Simulation summary

We ran r2SCAN+rVV10 on a V_O^{0} center (site 1 of 2) in orthorhombic PbZrO3 (lead zirconate) (#74) (30-atom cell, μi = μi(pure element)) (remark: doubtful: the cells may differ in a second way, such as a distortion that only some of them made, so their differences needn't come from the stated change) and found that its formation energy E_f is 5.61 eV.
We ran BEEF-vdW on a V_Ga^{0} center (site 1 of 3) in tetragonal Ga4Ni3CoY2 (#115) (calculated in a cell of 30 atoms) and found that its density of electronic states g(E) within roughly 0.4 eV on either side of the Fermi level is 0.676 states/eV per atom.